With phonons at Γ and the response to a field (r2SCAN), we obtain for chalcopyrite ZnSiAs2 in I-42d (temperature: 600, bands: hse06, carriers: holes, doping: 19) a static dielectric constant used in AMSET of 12.6 and an effective phonon energy for polar optical scattering of 35 meV.

Calculations on tetragonal Al1 Cu1 Mg2 Se4 in I-4 (temperature: 300) with r2SCAN+rVV10 yield a LTC in the direction of easiest heat flow at 300 K from the phonon Boltzmann equation at the r2SCAN level of 6.60 W/(m K), an isotopically pure average lattice thermal conductivity at 300 K (r2SCAN, BTE) of 6.55 W/(m K), a 4ph scattering rate Γ_4ph normalised by the total rate for heat-carrying modes at 300 K (BTE with r2SCAN force constants) of 18.6 %, a phonon MFP at 50% of cumulative κ_L at 300 K from the Boltzmann transport equation with r2SCAN of 117.7 nm, a lattice contribution to the thermal conductivity along a at 300 K (Boltzmann transport, r2SCAN functional) of 6.60 W/(m K) and a r2SCAN lattice thermal conductivity κ_L in the b direction at 300 K from the phonon Boltzmann equation of 6.60 W/(m K).

With r²SCAN, we obtain for hexagonal Ge1 Mn3 Sn2 in P6/mmm a crystal density of 7.29 g/cm^3, an energy relative to competing phases of 91 meV/atom, a cohesion energy of 3.37 eV per atom and a density of states at the Fermi level of 0.38 per eV per atom.

With r²SCAN, we obtain for monoclinic Au1 Pr2 Rh1 in P2_1/m a cell volume per atom of 25.0 Å3/atom.